Simulation summary

Q: What does HSE06 hybrid DFT give for TiGeSiO6 in #24?
A: The net moment is 0.00 μB per atom.

Task: estimate the r2SCAN+D3 result for Bi2AgCsS4 in #36.
Answer: energy of formation -0.62 eV per atom